We ran rev-vdW-DF2 on Na substituting for Hf in HfZrSn (P31m) (1 in 9) (remark: doubtful: it includes the strain energy of another functional's geometry) and found that its ΔE_sub is 1.4 eV.
When Sn_Ga in GaGeNaO4 (No. 82) (1 in 5) is calculated with PBEsol+D3(BJ) (remark: doubtful: it includes the strain energy of another functional's geometry), the ΔE_sub is 2.6 eV.
We ran r²SCAN on Sr_K in AlCl6Fr2K (No. 225) (1 in 4) (remark: doubtful) and found that its ΔE_sub is 1.2 eV.
When As_S (next to 3 Cu and 1 Ge) in Cu2GeS3 (No. 44) (1 in 15) is calculated with rev-vdW-DF2 (remark: doubtful: it includes the strain energy of another functional's geometry), the ΔE_sub is 1.4 eV.
We ran r²SCAN on Au_Hg in AgCuHgSe4Si (No. 82) (1 in 4) and found that its ΔE_sub is 0.8 eV.
When Al_Ga (3-fold site) in Ga3Mo (No. 136) (1 in 24) is calculated with GGA-PBEsol, the ΔE_sub is 0.1 eV.
When Hf_Pu in NaCl-type PuSe (1 in 16) is calculated with vdW-DF2 (remark: doubtful: it includes the strain energy of another functional's geometry), the ΔE_sub is 1.9 eV.
We ran rev-vdW-DF2 on Si_Ga in AuGaZn4 (No. 123) (1 in 4) (remark: doubtful: it includes the strain energy of another functional's geometry) and found that its ΔE_sub is 0.6 eV.
When Se substituting for C in C (Fd-3m) (1 in 54) is calculated with WC, the ΔE_sub is 13.9 eV.
We ran PET-OMat-S (machine-learned potential) on Sn_Ga in a sheet of GaRhSe3 (1 in 4) and found that its ΔE_sub is 0.6 eV.
We ran GGA-PBEsol on Sn_Sb in Br3SbSr3 (No. 221) (1 in 4) and found that its ΔE_sub is 2.0 eV.
We ran MACE-MPA-0 (machine-learned potential) on Fe_Ir in IrLa2Pd (No. 225) (1 in 8) and found that its ΔE_sub is 2.2 eV.
When Pb_Sn (site 4 of 4) in Ag9Cu3Sn4 (No. 6) (1 in 8) is calculated with WC (remark: doubtful: it includes the strain energy of another functional's geometry), the ΔE_sub is 0.5 eV.
When I_Te (site 3 of 6) in BiInSb2Te6 (No. 8) (1 in 18) is calculated with HSE06+D3(BJ) (remark: doubtful: it includes the strain energy of another functional's geometry), the ΔE_sub is -0.2 eV.
When In_Si (8-fold site) in Fe5Si3U (No. 123) (1 in 12) is calculated with r²SCAN (remark: doubtful: it includes the strain energy of another functional's geometry), the ΔE_sub is 2.2 eV.
We ran PET-OMat-S+D3(BJ) (machine-learned potential) on Pb_Al (next to 2 As and 2 P) in Al2As3Ga4P3 (No. 6) (1 in 4) and found that its ΔE_sub is 2.0 eV.